First-principles data

orthorhombic V₄NiGa intermetallic (Cmmm, #65), (100)-oriented surface, 7.8 Å film | HISS | workfunction: 4.33 eV
tetragonal Zr₆PdIn intermetallic (I4/mmm, #139), (100)-oriented surface, 4.4 Å film | r²SCAN | workfunction: 3.90 eV
tetragonal Ti₃Ir₂Pd intermetallic (P4/mmm, #123), (101)-oriented surface, 11.1 Å film | MGGAC | workfunction: 4.18 eV
TiSnTaS6 (Cm), sheet, 2 layers | BEEF-vdW | workfunction: 5.88 eV
orthorhombic iridium palladium germanide IrPdGe₂ (Pmn2₁, #31), (100)-oriented surface, 5.4 Å film | OFR2 | workfunction: 4.64 eV
tetragonal WPtAu intermetallic (P4/nmm, #129), (101)-oriented surface, 8.1 Å film | r²SCAN+rVV10 | workfunction: 5.16 eV
BiSb3Se4Te2, Br substituting for Te (next to 1 Bi and 5 Sb) in a sheet, 1 in 4 | r²SCAN | workfunction: 4.61 eV
Cr6Rh5Pt (Immm), (001) surface, 5.6 Å film | GGA-PBEsol (remark: doubtful) | workfunction: 4.87 eV
tetragonal Ti₂Ni₂Ga intermetallic (P4/mbm, #127), (100)-oriented surface, 10.0 Å film | r²SCAN | workfunction: 3.77 eV
triclinic Au₂GeBi₂ (P1̄, #2), (010)-oriented surface, 12.0 Å film | HLE17 | workfunction: 4.76 eV
cubic YScIrNi intermetallic (F4̄3m, #216), (110)-oriented surface, 6.9 Å film | HSE | workfunction: 3.54 eV
Hf4GeC2Bi (P-6m2), (11-20) surface, 5.0 Å film | r²SCAN | workfunction: 3.69 eV
orthorhombic SrRh₂Ga₂ intermetallic (Fddd, #70), (010)-oriented surface, 7.8 Å film | vdW-DF-cx | workfunction: 3.56 eV
orthorhombic WPt₃ intermetallic (Pmmn, #59), (001)-oriented surface, 9.7 Å film | HSEsol+SOC | workfunction: 5.42 eV
monoclinic calcium lanthanum nitride Ca₅LaN₄ (C2/m, #12), (100)-oriented surface, 22.7 Å film | HSE | workfunction: 3.10 eV
rhombohedral TiSTe (R3̄m, #166), 2D form, 2 layers | optB88-vdW (remark: doubtful) | workfunction: 5.33 eV
orthorhombic vanadium tungsten silicide V₂WSi₆ (C222, #21), (001)-oriented surface, 19.1 Å film | r²SCAN | workfunction: 4.18 eV
hexagonal LaCo₂ intermetallic (P6/mmm, #191), (112̄0)-oriented surface, 5.8 Å film | PBEsol+SOC | workfunction: 3.33 eV
tetragonal calcium bismuth arsenide Ca₂BiAs (P4/mmm, #123), (110)-oriented surface, 5.0 Å film | HLE17 | workfunction: 4.21 eV
tetragonal ordered Hf₂Ge₀.₅Si₀.₅ (P4/mcc, #124), (101)-oriented surface, 8.1 Å film | r²SCAN | workfunction: 3.50 eV
tetragonal Sc₄ZrAg intermetallic (P4/mmm, #123), (110)-oriented surface, 9.0 Å film | DFT-LDA | workfunction: 3.33 eV
strontium palladium silicide SrPd₂Si₂, (100)-oriented film, about 8 Å thick, with Cu for the outermost Pd | GGA-PBEsol | workfunction: 3.85 eV
rhombohedral Ni₂Cu₂Al₃ intermetallic (R3m, #160), (112̄0)-oriented surface, 5.4 Å film | r²SCAN | workfunction: 4.38 eV
Co4Ni (Immm), (010) surface, 3.5 Å film | HSE (remark: doubtful: the cells may be in different spin or electronic states, so their differences needn't come from the stated change) | workfunction: 4.16 eV
Ag3Cu2 (I4/mmm), (110) surface, 7.9 Å film | optPBE-vdW | workfunction: 4.57 eV
cobalt oxide CoO₂, nickel incorporated on the cobalt sublattice (Ni_{Co}) in a sheet, 1 in 12 | BEEF-vdW | workfunction: 8.07 eV
monoclinic PtNiCu₆ intermetallic (C2/m, #12), (010)-oriented surface, 9.1 Å film | HSE (remark: doubtful: the k-mesh, or the interpolation on it, may be too coarse) | workfunction: 4.76 eV
trigonal cesium tantalum bromide Cs₂TaBr₆ (P3̄m1, #164), (0001)-oriented surface, 6.3 Å film | DFT-LDA | workfunction: 3.74 eV
cubic HfTiMoNi intermetallic (F4̄3m, #216), (110)-oriented surface, 4.4 Å film | HSE | workfunction: 4.00 eV
rhombohedral zirconium aluminum nitride Zr₂AlN (R3̄m, #166), (112̄0)-oriented surface, 6.4 Å film | optB88-vdW | workfunction: 2.73 eV
Pt4Ni4Ga (I4/mmm), (100) surface, 7.8 Å film | HSE (remark: doubtful) | workfunction: 4.42 eV
tetragonal HfGeSe (P4/nmm, #129), (100)-oriented surface, 3.7 Å film | r²SCAN (remark: doubtful) | workfunction: 4.48 eV